First-principles data

Within r²SCAN, CoAuTe2 (R-3m) is found to have a formation energy of -0.06 eV per atom.

the Ba-Ni-Pt compound Ba6NiPt2 (C2/m, #12) was studied in r2SCAN+rVV10, where its formation energy equals -0.41 eV per atom.

the La-Ru-Ir-In compound La2RuIrIn4 (Amm2, #38) was studied in r²SCAN, where its formation energy equals -0.61 eV per atom.

Within r2SCAN+U+rVV10, Cs3Cr2I9 (R-3c) is found to have a formation energy of -1.11 eV per atom.

Within r²SCAN, Rb4RuO4 (I4/m) is found to have a formation energy of -1.36 eV per atom.

Within r²SCAN, Eu2RhAl4Ge2 (I4/mmm) is found to have a formation energy of -0.77 eV per atom.

K2TmSbTe4 (P2/m) was studied in r2SCAN+rVV10, where its formation energy equals -1.12 eV per atom.

Within r2SCAN+rVV10, potassium cadmium plutonium bromide (KCdPuBr6) (P-31c, #163) is found to have a formation energy of -1.62 eV per atom.

francium europium bromide (FrEuBr3) (Cmcm, #63) was studied in r2SCAN+rVV10, where its formation energy equals -2.20 eV per atom.

Within r2SCAN+rVV10, cesium potassium osmium bromide (CsK2OsBr8) (P2/m, #10) is found to have a formation energy of -1.11 eV per atom.

Within r2SCAN+U, chromium rhodium plutonium oxide (Cr2RhPuO8) (Cmmm, #65) is found to have a formation energy of -2.16 eV per atom.

Within r²SCAN, the Ag-Zn-Ga compound Ag2Zn4Ga5 (C2/m, #12) is found to have a formation energy of 0.08 eV per atom.